rev-vdW-DF2 run on monoclinic AsS (space group C2/c, no. 15), external pressure of 3 GPa finished: calculated minimum direct energy gap = 1.129 eV
r²SCAN run on tetragonal SbGaO2Se (space group P4mm, no. 99), (001) in-plane biaxial strain of +1.5% finished: calculated minimum direct energy gap = 1.790 eV
MVS run on monoclinic Sc2BiSbSe6 (space group Cm, no. 8), +4.5% [001]/[010] shear strain finished: calculated minimum direct energy gap = 1.458 eV
HSE06@PBE run on rhombohedral LaSn2BiO6 (space group R-3, no. 148), under uniaxial strain of +1% in the [11-20] direction finished: calculated minimum direct energy gap = 2.383 eV